{"formula": "Sr₂ZrPbO₆", "sg": "P4/mmm, no. 123", "xc": "PBE", "remark": "without LO-TO splitting", "highest-frequency Γ mode without LO–TO splitting [cm-1]": 717}
{"formula": "Ba₂ZrSnO₆", "sg": "P4/mmm, no. 123", "xc": "PBEsol", "remark": "without LO-TO splitting", "highest-frequency Γ mode without LO–TO splitting [cm-1]": 751}
{"formula": "Y₂ScAlO₆", "sg": "P-6m2, no. 187", "case": "external pressure of 3 GPa", "xc": "PBEsol", "remark": "without LO-TO splitting", "highest-frequency Γ mode without LO–TO splitting [cm-1]": 842}
{"formula": "LiInAsCl", "sg": "R3m, no. 160", "xc": "MACE-MPA-0 (machine-learned potential)", "remark": "without LO-TO splitting", "highest-frequency Γ mode without LO–TO splitting [cm-1]": 315}